Computed values

Q: What does r²SCAN give for Y-doped polar orthorhombic (Pca2_1) ZrO2 with Y on 6.25% of cation sites, compensating vacancies on 1.56% and uncompensated vacancies on 3.12% of the O sites (0 GPa, one Zr30Y2O61 quasirandom supercell, spatially uniform +P to −P switching, tetragonal pathway) (remark: not checked against measurements)?
A: The energy barrier for polarization reversal is 46.9 meV per formula unit, the energy of the switched state referenced to the as-built state, dopants staying on the same sites is 33.4 meV per formula unit and the spontaneous polarisation along c, taken as half the switched charge is 46.3 μC cm⁻².

Q: What does r²SCAN-D4//ωB97X-D3(BJ) give for the gas-phase ion-pair formation e⁻ + BH(NH3) → B(NH3)⁺ + H⁻ + e⁻ (remark: not checked against measurements; a ground state's spin is unsure)?
A: The 0 K thermochemical threshold energy is 9.21 eV.

Task: estimate the PBE0-D3(BJ) on r²SCAN+rVV10 geometries result for the reaction Si-CH3 + H2S → Si-SH + CH4 of one molecule with one Si-CH3 bond in hydrogenated amorphous silicon carbon nitride (SiCN:H) with 39 at.% H (model composition Si36N22C28H54) (for one 1.87 Å Si–C bond selected for low product energy, attacked Si coordinated by 2 N and 2 C, leaving C by 3 H and 1 Si, at 109°, 110° and 114° to the breaking bond) (remark: barely checked against measurements; the glass is a bond-switching model; other bonds change too; probably about 0.2 eV too low, to judge by coupled cluster on molecules).
Answer: TS energy (relative to the isolated molecule and bare glass) 1.74 eV and barrier height from the molecule's lowest-energy configuration adjacent to the bond 2.04 eV

Q: What does r²SCAN+rVV10 give for tricarbonyl(2,3-dimethylbutadiene)ruthenium adsorbed on bare Mo(110) (1.12 nm² cell)?
A: The Δμ per cell on adsorption (positive for positive end outward) is 0.44 e Å, the adsorbate-induced work function shift is -0.76 eV, the zero-point energy correction to the adsorption energy is -0.08 eV and the adsorption entropy from harmonic vibrational frequencies at 250 °C and 1 bar is -260 J/(mol K).

Task: estimate the scalar-relativistic r²SCAN result for a free pair of neutral gallium and iodine atoms (lowest-energy state found, ratio of the interatomic potential to the unscreened nuclear repulsion) (remark: not checked against measurements).
Answer: screening function at an interatomic distance of 2.2 Å -0.000272

Task: estimate the HISS result for substitutional Mo (Mo_C) in diamond (carbon) (net spin moment: 2 μB for charge 0, 1 μB for charge -1) (remark: such values missed their lab check).
Answer: ΔE_rel at q = 0, initial geometry q = -1 0.03 eV, Huang-Rhys parameter for charge state 0, from the relaxed geometry of charge state -1 0.32, ħω_eff, charge state q = 0, along the 0/-1 configuration coordinate 84 meV, ΔE_rel at q = -1, initial geometry q = 0 0.03 eV, Huang-Rhys parameter for charge state -1, from the relaxed geometry of charge state 0 0.32 and ħω_eff, charge state q = -1, along the 0/-1 configuration coordinate 85 meV

Q: What does ωB97M-V//r²SCAN+rVV10 give for HfCl4 adsorbed on fluorinated MgO(111), with 13.1 bridging F per nm² (coverage 1.09 per nm², intact) (remark: not checked against measurements)?
A: The energy of adsorption, negative when adsorption is favorable is -0.40 eV.

Task: estimate the r²SCAN+rVV10//rev-vdW-DF2 result for the NH2* + O* -> NH* + OH* step on the Si-terminated NbSi2(10-12) slab (remark: not checked against measurements; the surface itself rearranges).
Answer: reaction energy with each species adsorbed separately 0.46 eV